First-principles data

Within HSE06 (relaxed in HSE06), hydrogen interstitial (H_i) in amorphous Ga2O3 (180-atom sample no. 3, Fermi level at the conduction band minimum, against ½H2) (remark: a learned potential made the glass; not checked against measurements) is found to have a formation energy E^f[X^q] of the lowest-energy site, q = +1 of -0.18 eV and a ΔE_f(q = -1) at the lowest-energy site, with q = -1 limited to the hydride of 0.33 eV.

Within transition-state theory on r²SCAN+rVV10, the reaction InMe3 → InMe2* + Me* (InMe3 = trimethylindium) at a full inhibitor layer of butanethiol (bound by BuSH → C4H9S* + ½ H2; 5.9 per nm²) on bare molybdenum(110) (1.54 nm² cell, gas at 10 Pa) (remark: not checked against measurements; a higher saddle may lie on the way; from a constrained structure, not a true saddle; the inhibitors move aside, over an unknown barrier; with estimated vibrations) is found to have an activation energy for reaction out of the adsorbed state from the Arrhenius equation at 250 °C of 1.93 eV, a log10(ν / s⁻¹) of the reaction out of the adsorbed state at 250 °C of 10.8, a log k (base 10, k in s⁻¹) for the surface reaction from the adsorbed state at 250 °C of -7.8, a base-10 logarithm of the reverse rate coefficient in s⁻¹ at 250 °C of 8.4 and a log10 of the one-way (forward) rate per site in s⁻¹ at 250 °C, with no reverse reaction of -16.6.